Task: estimate the r²SCAN result for ordered SrS$_{0.5}$Te$_{0.5}$ [P4/nmm, no. 129].
Answer: calculated band gap 2.61 eV

Q: What does WC give for Ba2HfZrAu4Ga4 [Imm2]?
A: The calculated band gap is 0.00 eV.

Q: What does GGA-PBEsol give for MgZr3 [Cmcm]?
A: The calculated band gap is 0.00 eV.

Q: What does rVV10 give for Al$_3$Co$_2$Ni [P4/mmm, no. 123]?
A: The calculated band gap is 0.00 eV.

Task: estimate the BLYP result for Ti3Cu2 [I4/mmm].
Answer: calculated band gap 0.00 eV

When Cu3N (anti-ReO3, Pm-3m) is measured, the optical gap is 1.92 eV (UV-vis absorption).
Q: What does HSE give for copper(I) nitride [P6$_3$22, no. 182]?
A: The calculated band gap is 0.00 eV.

Q: What does TM give for AlZnPd$_2$ [Fm-3m, no. 225]?
A: The calculated band gap is 0.00 eV.

Task: estimate the GGA-PBEsol result for scheelite-type BaWO4 [I41/a].
Answer: calculated band gap 4.70 eV

Task: estimate the LDA result for In$_6$NP$_4$As [P3m1, no. 156].
Answer: calculated band gap 0.00 eV

In experiments on unstrained CdS (greenockite, P63mc), the band gap is 2.4 eV.
Task: estimate the optB88-vdW result for wurtzite cadmium sulphide (+3% uniaxial strain parallel to [0001]).
Answer: calculated band gap 0.88 eV

Task: estimate the HSEsol result for InPd$_2$Sr [P6$_3$/mmc, no. 194].
Answer: calculated band gap 0.00 eV

Q: What does HSE give for Ti$_2$ZrO$_6$ [Cm, no. 8]?
A: The calculated band gap is 4.68 eV.

Task: estimate the HSE result for ZrTiSi2 [Pmn21].
Answer: calculated band gap 0.00 eV

Task: estimate the HSE12s result for Ti2N [P-3m1] (on the lattice of Hf2N).
Answer: calculated band gap 0.00 eV

Q: What does HSE give for ordered Ba$_{0.125}$Sr$_{0.875}$Ge$_2$ [Pm, no. 6]?
A: The calculated band gap is 0.66 eV.

Task: estimate the GGA-PBEsol result for Al$_2$InAs$_3$ [Imm2, no. 44].
Answer: calculated band gap 1.03 eV

Task: estimate the TASK result for ScInS2 [R3m].
Answer: calculated band gap 0.94 eV

Task: estimate the HSE12s result for MgCaSb [I4/mmm, no. 139].
Answer: calculated band gap 0.00 eV

Task: estimate the HSE result for AlGa$_2$ZnCa [I-4m2, no. 119] (-1.5% equibiaxial strain in (001)).
Answer: calculated band gap 0.00 eV

Task: estimate the mBEEF result for Ni2AuSn2 [P3m1] (at 9 GPa).
Answer: calculated band gap 0.00 eV

Q: What does HISS+SOC give for Ni$_3$ZnY$_2$ [R-3m, no. 166]?
A: The calculated band gap is 0.00 eV.

Q: What does r²SCAN give for Sn$_3$CaSe$_4$ [Cmmm, no. 65]?
A: The calculated band gap is 0.00 eV.

Q: What does HSE give for TlSrCsI$_6$ [P312, no. 149]?
A: The calculated band gap is 1.79 eV.

Task: estimate the HSE result for MoCs$_2$OBr$_5$ [I4mm, no. 107].
Answer: calculated band gap 2.49 eV